Within CHGNet 0.3.0 (machine-learned potential), the vanadium manganese gallium oxide VMn₂GaO₆ (R3, no. 146) is found to have a lowest optical phonon at the zone centre (negative if imaginary) of 120.7 cm⁻¹.
Within EAM (force field), Cu3W13 (Amm2) is found to have a lowest optical phonon at the zone centre (negative if imaginary) of 103.6 cm⁻¹.
Within GGA-PBEsol, the rubidium niobium oxide Rb₃NbO₈ (I4̄2m, no. 121) is found to have a lowest optical phonon at the zone centre (negative if imaginary) of 32.78 cm⁻¹, a mean electronic relative permittivity of 2.836, a long-wavelength refractive index (mean over directions) of 1.684 and a birefringence (extraordinary less ordinary index) of -0.010.
Within PET-OMat-S (machine-learned potential), the Nb-W-Co compound NbWCo₆ (P3̄m1, no. 164) is found to have a lowest optical phonon at the zone centre (negative if imaginary) of 102.2 cm⁻¹.
the scandium hafnium nitride Sc₃Hf₂N₄ (R3̄m, no. 166) was studied in GGA-PBEsol, where its lowest optical phonon at the zone centre (negative if imaginary) equals 68.18 cm⁻¹.
Within PET-OMat-S (machine-learned potential), the Mn-Fe compound MnFe₃ (P6₃/mmc, no. 194) is found to have a lowest optical phonon at the zone centre (negative if imaginary) of 159.7 cm⁻¹.
the Sc-Co-In compound Sc₅Co₄In (P4/mmm, no. 123) was studied in LDA (remark: doubtful), where its lowest optical phonon at the zone centre (negative if imaginary) equals 52.74 cm⁻¹.
Within BLYP, CsIF₂ (P6₃/mmc, no. 194) is found to have a lowest optical phonon at the zone centre (negative if imaginary) of 15.57 cm⁻¹.